Calculated properties

SiHCl3* → SiCl3* + H* on O-precovered, Si-terminated tetragonal MoSi2(112) (12.1 O/nm²), in-plane cell area 1.24 nm² by harmonic transition-state theory on RPBE//rev-vdW-DF2 (remark: the surface itself rearranges; the layer rearranges into a lower form than its reference; the layer has a lower arrangement that the search missed; may include a further rebuilding of the surface; only an estimate, as no saddle converged) => log10(k_rev/s⁻¹) at 300 °C, per site at unit coverages -0.8
the reaction RhH(PF3)3* → Rh(PF3)3* + H* on Rh(111) by harmonic transition-state theory on optB88-vdW//rev-vdW-DF2 (remark: the same calculation in rev-vdW-DF2 missed its lab check on barriers; a bond is so stretched that an adsorbate may be little more than its pieces) => log10(k_rev/s⁻¹) at 300 °C, per site at unit coverages 10.2